First-principles data

1. gallium nitride (GaN), substitutional platinum on the gallium site (PtGa), charge 0, spin 3/2, about C3v symmetry, nucleus: Ga with 4 N at 1.95 to 1.96 Å, 5.17 Å from the atom with the most spin: HSE quadrupole coupling eQVzz/h of ⁶⁹Ga 3.29 MHz, field-gradient asymmetry η 0.00, net spin on the atom (in its Voronoi cell) 0.001 electrons, net p spin on the atom (in its PAW sphere) -0.001 electrons
2. β-Ga2O3 in No. 12, substitutional sodium on the gallium site (NaGa), charge -1, spin 1/2, on the Ga site with 6 O at a mean 2.00 Å, about C1 symmetry, nucleus: Ga with 4 O at 1.83 to 1.85 Å, 3.16 Å from the atom with the most spin: r2SCAN on HSE06 geometries quadrupole coupling eQVzz/h of ⁶⁹Ga 12.6 MHz, net spin on the atom (in its Voronoi cell) -0.002 electrons